Benchmark for Pt8In2P (P4/mmm)

Lattice constant c: calculated: DFT-PBE 11.19 Å; DFT-r2SCAN 11.1 Å | experiment: 11.02 Å (tetragonal)
Lattice constant a: calculated: DFT-r2SCAN 3.971 Å; DFT-PBE 4.004 Å | experiment: 3.95 Å (tetragonal)